First-principles data

clean InAs(110), etch step HBr(g) → Br (on 1 In) + H (on 1 As) (HBr splitting its H-Br bond, starting over In and As), 1.57 nm² cell by r2SCAN+rVV10 -> Br-H separation at the saddle point (bond broken in the reaction) 1.73 Å, lower bound on the imaginary frequency of the transition state 408 cm^-1